DFT results

| Crystal | Symmetry | Case | Functional | Remark | Result |
|---|---|---|---|---|---|
| In7 P6 Sb1 | P1 | V<sub>P</sub><sup>0</sup> defect (site 1 of 6), 28-atom supercell | hybrid DFT (HSE06) | - | calculated gap between filled and empty levels 0.000 eV |
| Hf1 N5 Nb1 Zr3 | Imm2 | (010) face, t<sub>film</sub> = 9.0 Å | DFT (PBEsol) | - | density of states within about 0.2 eV of the Fermi level 0.313 states/eV per atom |
| TaW2MoAs6 | Cm | neutral Ta-on-W antisite (6-fold site), 30-atom cell | DFT (PBEsol) | - | density of states within about 0.4 eV of the Fermi level 0.417 states/eV per atom |
| Cu1 Pd2 Sn1 | P4/mmm | V<sub>Cu</sub><sup>0</sup> defect, 32-atom host supercell, chemical potentials taken from the elemental phases | r2SCAN+D3(BJ) | - | formation energy 0.54 eV |
| Hf3TaSe8 | P2/m | sheet, 2 layers | rVV10 | - | work function 5.13 eV |
| ZrFePd4 | F-43m | - | LAK | doubtful: it includes the strain energy of another functional's geometry | formation energy -0.09 eV/atom |
| F8 Ni2 Sr1 Zn1 | Cmmm | - | PET-OMat-S (machine-learned potential) | - | lowest optical phonon at the zone centre (negative if imaginary) 23.64 cm⁻¹ |
| Sn1 V2 | I4/mmm | (110) face, t<sub>film</sub> = 9.1 Å | DFT (r2SCAN) | - | density of states within about 0.2 eV of the Fermi level 1.190 states/eV per atom |
| GaAlN2 | Cm | - | rev-vdW-DF2 | doubtful: it includes the strain energy of another functional's geometry | formation energy -1.10 eV/atom |
| Al1 Cu2 Pt1 Sc4 | R-3m | (11-20) face, t<sub>film</sub> = 11.5 Å | DFT (r2SCAN) | - | surface energy 1.40 J/m2 |
| HfSnSe2Te2 | P3m1 | - | r2SCAN+D3(BJ) | - | density of states within about 0.4 eV of the Fermi level 0.167 states/eV per atom |
| Zr6RuSi2 | P-62m | - | DFT (PBEsol) | - | bulk modulus 133 GPa |